DFT results

MFM capacitor at V = 0 (film: Pca21 ZrO₂ (001), both electrodes: W (110)), 8 cation planes thick, bcc W strained to fit the film, abrupt single-domain model, polarization counted from cubic fluorite, with 1/2 O removed and 1/2 N added for each outermost cation at its top interface, polarized toward the top interface
functional: r2SCAN+rVV10
remark: not checked against measurements; includes any change in the interface's reconstruction
energy change from the stoichiometric interface (relative to O2 and N2 at 0 K, uncorrected): 1.97 eV per O replaced

(001)-oriented polar orthorhombic Hf₀.₅Zr₀.₅O₂ film (space group Pca2_1) between two short-circuited RuAl(110) electrodes, 8 cation planes thick, ordered alloy, CsCl-type RuAl strained to fit the film, abrupt single-domain model, polarization counted from cubic fluorite, with 1/2 O removed and 1/2 N added for each outermost cation at its top interface, polarized toward the top interface
functional: LDA on r2SCAN+rVV10 geometries
remark: not checked against measurements; includes any change in the interface's reconstruction
energy change from the stoichiometric interface (relative to O2 and N2 at 0 K, uncorrected): 2.36 eV per O replaced

a shorted capacitor of polar (Pca21) ZrO2 (001) between Ti-ended TiN(111) electrodes, 8 cation planes thick, rock-salt TiN strained to fit the film, abrupt single-domain model, polarization counted from cubic fluorite, with 1/2 O removed and 1/2 N added for each outermost cation at its top interface, polarized away from the top interface
functional: spin-polarized r2SCAN+rVV10 on geometries relaxed without spin
remark: not checked against measurements; includes any change in the interface's reconstruction
energy change from the stoichiometric interface (relative to O2 and N2 at 0 K, uncorrected): 2.05 eV per O replaced

a shorted capacitor of polar (Pca21) Hf0.5Zr0.5O2 (001) between O-ended RuO2(100) electrodes, 8 cation planes thick, ordered alloy, rutile RuO2 strained to fit the film, abrupt single-domain model, polarization counted from cubic fluorite, with 1/2 O removed and 1/2 F added for each outermost cation at its top interface, polarized away from the top interface
functional: r2SCAN+rVV10
remark: not checked against measurements; an energy is sensitive to spin; the reference film became distorted at an interface; includes any change in the interface's reconstruction
energy change from the stoichiometric interface (relative to O2 and F2 at 0 K, uncorrected): -1.93 eV per O replaced